{"compound": "Si(111):H (1 H per top Si)", "system": "etch step (*Si)SiH2(OH) + H2O(g) → *SiH + SiH2(OH)2(g) (H2O breaking the last Si-Si back bond), 1.15 nm² cell", "method": "r2SCAN+rVV10", "length of the newly formed Si–H bond in the product [Å]": 1.50}